Calculated properties

Calculations on AsO2 [P42/mnm] with GGA-PBEsol yield an electronic density of states near the Fermi level (within about 0.2 eV) of 0.323 states/eV per atom.
With GGA-PBEsol, we obtain for TiCo [P-6m2] an electronic density of states near the Fermi level (within about 0.2 eV) of 1.359 states/eV per atom and a mean Fermi speed of 2.234 10⁵ m/s.